First-principles data

Ba3YIr2O9 (P-3m1) | HSE06 | computed direct gap E$_{g}$^dir 0.58 eV
Na$_{2}$CuSi$_{4}$O$_{10}$ (No. 2) | r²SCAN | Pugh ratio (K/G) 1.54 | longitudinal elastic wave velocity (v$_{l}$) 6.02 km/s | S-wave velocity V$_{S}$ 3.55 km/s | Debye velocity 3.93 km/s | Debye temp. 504 K | lower limit of lattice thermal conductivity 1.4 W/m·K